## yttrium oxide (Y2O3) in R-3c, no. 167, (0001) surface plane, thickness t = 10.0 Å
PBE0@PBE results
electron affinity: 0.7 eV
expt.: Y2O3 (Ia-3): electron affinity = 1.84 eV